compound & case & theory & remark & σ_peak (O K-edge absorption, 1st of 2 peaks) [Mb] & O K-edge XANES peak height (absolute cross section, 2nd of 2 peaks) [Mb] \\
\hline
amorphous InGaZnO₄ & O atom (of a hydroxyl; neighbours Zn at 2.00 Å (which has 4 O), Zn at 2.15 Å (4 O), In at 2.18 Å (6 O); H at 0.979 Å; 0.98 Å from the defect) at interstitial H (charge +1; as a hydroxyl; nearest metals Zn at 2.5 Å, Zn at 2.5 Å, In at 2.6 Å, Zn at 2.7 Å and Ga at 3.1 Å), 1 eV broadening, energy scale calibrated to ZnO's measured peak & r2SCAN with a full core hole & not checked against measurements; a learned potential made the glass; includes a lasting rearrangement of the glass & 1.26 & 1.30 \\